Calculated properties

## a-SiO$_{2}$ with 4.1 surface OH sites per nm², band of the umbrella of CH3 bonded to C (mixed with the wag of CH2 bonded to C and N; one mode per cell) at the reacting site after the step O-H* + (O)2Hf(NEtMe)2* → (O)3Hf(NEtMe)* + HNEtMe (earlier: Hf(NEtMe)4 binds at O-H and loses NEtMe as HNEtMe, then the grafted group loses NEtMe as HNEtMe to another O-H), 1.5 nm² surface cell
rev-vdW-DF2 results
remark: such values missed their lab check in r2SCAN+rVV10; one small patch, and a learned potential made the glass; the product may have lower forms
band position (harmonic approximation): 1353 cm^-1